First-principles data

## gas-phase reaction SO2Cl2 → SOCl2 + O
PBE0-D3(BJ) results
remark: not checked against measurements
BDE_298: 390.9 kJ/mol
entropy of reaction at 298 K and 1 bar: 157 J/(mol K)

## bare α-Al2O3(0001), band of the umbrella of CH3 bonded to Si (3 modes per cell) at the reacting site after the step SiMe3(NMe2) → SiMe3* + NMe2*, 1.4 nm² cell
rev-vdW-DF2 results
remark: not checked against measurements; the product may have lower forms
infrared intensity per cell for polarization perpendicular to the surface: 14 km/mol

## bare Cu(111) versus amorphous Si3N4 with 4.3 F and 4.3 NH per nm², initial uptake of (cyclopentadienyl)tris(dimethylamido)hafnium with no inhibitor, precursor gas at 10 Pa
transition-state theory on optB88-vdW//r2SCAN+rVV10 (no better than guessing on published processes) results
remark: r2SCAN+rVV10 missed its lab check on sticking probabilities; first steps on ideal surfaces, not a film's selectivity; one patch of a glass that a learned potential made; the limits are for a further step that takes 1 s or no time; the slab has a lower form; this approach missed its lab check on selectivity; uptake on Cu(111) may be too high; uptake on fluorinated Si3N4 may be too low
lower limit of log10 of the uptake rate on Cu(111) over that on fluorinated Si3N4 (150 °C): 0.1
lower limit of log10 of the uptake rate on Cu(111) over that on fluorinated Si3N4 (250 °C): 0.8
lower limit of log10 of the uptake rate on Cu(111) over that on fluorinated Si3N4 (350 °C): 1.3
upper limit of log10 of the uptake rate on Cu(111) over that on fluorinated Si3N4 (150 °C): 4.3
upper limit of log10 of the uptake rate on Cu(111) over that on fluorinated Si3N4 (250 °C): 4.7
upper limit of log10 of the uptake rate on Cu(111) over that on fluorinated Si3N4 (350 °C): 4.5

## InGaZnO4 (amorphous), O atom (neighbours Zn at 1.95 Å (which has 4 O), In at 2.07 Å (5 O), In at 2.12 Å (6 O); 2.51 Å from the defect) at interstitial H (charge -1; as H on metal; nearest metals Zn at 1.7 Å, Zn at 1.8 Å, In at 2.2 Å, Zn at 2.5 Å and In at 3.2 Å)
r²SCAN results
remark: not checked against measurements; a learned potential made the glass; usually not the lowest form at this charge; without the cell's charged background, about 0.2 eV higher per unit of positive charge; with the core hole its sign may differ
ΔE_B(O 1s, initial state) with respect to the pristine-film O average: -0.75 eV
initial-state oxygen 1s core-electron binding energy minus that of the same atom without the defect: -0.40 eV

## amorphous oxide with a metal composition of In:Ga:Zn = 2:1:1, O atom (bonded to 3 In and 1 Zn; to 2 In and 1 Zn without the defect; 3.45 Å from the defect) at interstitial H (charge -1; as a hydroxyl; nearest metals In at 2.6 Å, Zn at 2.6 Å, In at 2.6 Å, In at 2.6 Å and Zn at 2.7 Å)
LAK on r2SCAN geometries results
remark: such values missed their lab check; a learned potential made the glass; it may ionize in a larger cell; metals trap two of the electrons, and in HSE06 such forms are almost never as stable as charge +1
nuclear quadrupole coupling constant C_Q of ¹⁷O: 1.37 MHz

## interstitial molecular O2 in amorphous gallium zinc oxide (Ga:Zn = 2:1), void-adjacent site where it sits as triplet O2 in charge state 0, neither O bonded to a metal, E_F at the CBM, relative to O2 gas
r²SCAN results
remark: a learned potential made the glass; not checked against measurements, and a related check on crystals missed; without dispersion; one site in one model
E_form, charge state 0: -0.09 eV
E_form, charge state -1: -0.70 eV
E_form, charge state -2: -0.97 eV

## the gas-phase dissociative ionization e⁻ + AlMe2(dmae) → AlMe2⁺ + dmae + 2 e⁻, dmae: 2-dimethylaminoethoxo
r2SCAN-D4//ωB97X-D3(BJ) results
remark: not checked against measurements
reaction threshold energy from thermochemistry at 0 K: 11.68 eV

## Si self-diffusion along the Σ5 (310)[001] symmetric tilt grain boundary in diamond-cubic Si, Q = 0
HSE results
remark: not checked against measurements; not relaxed in its magnetic state; a lower path may exist
diffusion barrier of the Si vacancy along [001]: 1.82 eV

## sphalerite-structure AlN:Sc (37.5 at.% of cations), fully relaxed, single Al30Sc18N48 SQS
r2SCAN+rVV10 results
remark: not checked against measurements
energy difference from the wurtzite phase, E − E_wurtzite: 108.0 meV per formula unit

## gas-phase reaction MoCl2(OiPr)3 → MoCl(OiPr)3 + Cl
a collision-limit estimate on ωB97M(2)//PBE0-D3(BJ) results
remark: not checked against measurements
maximum possible log10 k∞ at 200 °C, k∞ in s⁻¹: -16.0
maximum possible log10 k∞ at 300 °C, k∞ in s⁻¹: -10.3
maximum possible log10 k∞ at 400 °C, k∞ in s⁻¹: -6.3

## the gas-phase ion-pair formation e⁻ + CH2Cl2 → CH2Cl⁺ + Cl⁻ + e⁻
CCSD(T)//ωB97X-D3(BJ) results
remark: not checked against measurements
reaction threshold energy from thermochemistry at 0 K: 8.49 eV

## the gas-phase dissociative electron attachment e⁻ + Ta(iPr)F4 → TaF4 + iPr⁻
PBE0-D3(BJ)//ωB97X-D3(BJ) results
remark: not checked against measurements
reaction threshold energy from thermochemistry at 0 K: 3.03 eV

## α-quartz GeO2 (space group P3121), As on O's site, with the pure elements as reservoirs
HSE results
remark: not checked against measurements
formation energy with the Fermi level at midgap: 4.82 eV
favoured charge state with the Fermi energy at the middle of the band gap: 1 e
defect formation energy at the valence band maximum (q = +4): -4.24 eV
defect formation energy at the valence band maximum (q = +3): -2.84 eV
defect formation energy at the valence band maximum (q = +1): 1.90 eV
defect formation energy at the valence band maximum (q = 0): 5.01 eV

## gas-phase ion-pair production with cation rearrangement (e⁻ + VH3 → VH2⁺ + H⁻ + e⁻)
r2SCAN-D4//ωB97X-D3(BJ) results
remark: not checked against measurements
reaction threshold energy from thermochemistry at 0 K: 8.57 eV

## platinum monosilicide (PtSi) (space group Pnma, orthorhombic), random substitution of silicon by platinum, c = 3.0/100 per lattice site, or 6% relative to Si sites only, static ions, directional average
r2SCAN + Kubo-Greenwood on PBEsol geometries results
remark: not checked against measurements; the perfect host distorts too; part may come from the host's own distortion
electrical resistivity in the T → 0 limit: 46.2 μΩ-cm
ρ_res/c (c = defect concentration): 15 μΩ cm per % of sites

## gas-phase ion-pair formation e⁻ + Ir(EtCp)(cod) → Ir(EtCp)⁻ + cod⁺ + e⁻, cod: 1,5-cyclooctadiene
PBE0-D3(BJ)//ωB97X-D3(BJ) results
remark: not checked against measurements
reaction threshold energy from thermochemistry at 0 K: 12.61 eV

## SiHF2 adsorbed on Si-terminated NbSi2(10-12)
rev-vdW-DF2 results
net Bader charge of the adsorbate: -0.52 e
work function change upon adsorption at one adsorbate per 1.53 nm²: 0.27 eV
highest harmonic vibrational frequency of the adsorbate: 1486 cm⁻¹

## non-crystalline Ta2O5 with 4.7 surface OH groups per square nanometer, reaction O-H* + HfCl4 → O-HfCl3* + HCl at a full inhibitor layer of butanethiol (bound by BuSH + OH* → C4H9S* + H2O; 3.1 per nm²), less one molecule per cell,, 1.27 nm² periodic slab, gas held at 10 Pa
transition-state theory on HSE06-D3(BJ)//r2SCAN+rVV10 results
remark: not checked against measurements; an unconfirmed saddle; one patch of a glass that a learned potential made; the slab has a lower form; with estimated vibrations
Arrhenius activation energy for reaction from the adsorbed state (250 °C): 0.86 eV
log k (base 10, k in s⁻¹) for the surface reaction from the adsorbed state at 250 °C: 4.8
log10 of the reverse rate constant in s⁻¹ at 250 °C: 12.4
lg of the reactive collision probability at the surface at 250 °C: 0.0

## 3C-SiC (F-43m) with In on 3.12% of the C sites (1.5×10²¹ cm⁻³), periodic array of neutral dopants, at the undoped r2SCAN lattice, no spin-orbit coupling
HSE06 on r2SCAN geometries results
remark: not checked against measurements
computed mean energy of the lowest majority-spin In p level in the gap (above the valence band edge): 1.23 eV
computed bottom of the lowest majority-spin In p level in the gap (above the valence band edge): 1.23 eV
computed top of the lowest majority-spin In p level in the gap (above the valence band edge): 1.23 eV
filling of the lowest majority-spin In p level in the gap: 100 %
share on In of the lowest majority-spin In p level in the gap: 32 %

## the reaction C2H5* → C2H4* + H* on Al-terminated Al3Ta(110)
optB88-vdW//rev-vdW-DF2 results
remark: the same calculation in rev-vdW-DF2 missed its lab check
E_TS − E_IS, with the adsorbed reactant as initial state: 1.27 eV

## m-hafnium dioxide, Au dopant on a Hf site (AuHf), charge +1, atom: O with 3 Hf at 2.06 to 2.12 Å, 2.8 Å from the defect
r2SCAN ΔSCF results
remark: such values missed their lab check
oxygen 1s core-electron binding energy minus its value at the same site in the defect-free lattice: -0.52 eV
O 1s binding energy minus its site-averaged value in the defect-free lattice: -0.28 eV
initial-state term of ΔE_B(O 1s) (defective minus perfect crystal, same site): -0.52 eV
screening contribution to the O 1s binding-energy shift with respect to the corresponding site in the pristine crystal: 0.00 eV

## A15 SnMo3
TASK results
remark: not checked against measurements
A_FS (sum of spin-up and spin-down): 31.2 Å⁻²
Fermi velocity averaged over the Fermi surface: 6.12 ×10⁵ m/s
Fermi-level DOS per atom: 0.534 states/(eV atom)

## gaseous BFBr2, name: dibromofluoroborane
ωB97X-D3(BJ) results
internuclear separation R(B–F): 1.313 angstrom
central atom–ligand distance d(B–Br): 1.900 angstrom
Br–B–Br valence angle: 121 °
Br–B–F angle: 119 °

## MoO2Cl2(a) + BH2(a) → MoO2Cl(a) + BH2Cl(a) on a Mo(321) surface
optB88-vdW//rev-vdW-DF2 results
remark: the same calculation in rev-vdW-DF2 missed its lab check; only an estimate, as no saddle converged; further bonds break past the saddle
energy barrier measured from the isolated adsorbed reactants: 1.53 eV